the second transition state for hydrolysis of the In–As bond in the InAs cluster model In(OH)2(H2O)-AsH2 in water (2 further explicit waters, in pure water, hydrolysis; at this point: In-As breaks) was studied in B3LYP-D4/C-PCM, where its In-As distance (bond to the leaving group) equals 3.490 Å and its magnitude of the imaginary frequency equals 62 cm-1.